| Crystal | Symmetry | Functional | Result |
|---|---|---|---|
| In₅Te | Cm | r2SCAN | ΔEf -0.1 eV atom⁻¹ |
| Hf₅N₆Ta | C2/m | r2SCAN | ΔEf -1.7 eV atom⁻¹ |
| Na₂O₇SrV₂ | R32 | r2SCAN shifted to the HSE06 gap | refractive index n (λ → ∞) 1.71; high-frequency relative permittivity 2.93; index of refraction at 589 nm 1.75; zero-frequency electronic birefringence Δn(0) 0.053; 589 nm birefringence 0.050; Abbe number 25 |
| KNa₃Te₆Th₂ | C2/m | r2SCAN+rVV10 | computed band gap 1.5 eV |
| CaHgSi | Cmcm | r2SCAN | unscreened plasma energy of the conduction electrons 4.72 eV; lowest of the three principal unscreened plasma energies 3.26 eV; energy of the lowest-lying plasmon 11.78 eV; opaque-surface solar absorptance α_sol 46 %; T_vis of a 10 nm film 28 %; hyperbolic window width 0.00 eV |
| Cs2Li2ZnF6 | R-3m | r2SCAN | volume 16 Å^3/atom |
| NOTi₃ | R3c | r2SCAN | ΔEf -1.9 eV atom⁻¹ |
| LaTe₄Y₂ | Cmcm | r2SCAN+rVV10 | computed band gap 0.0 eV |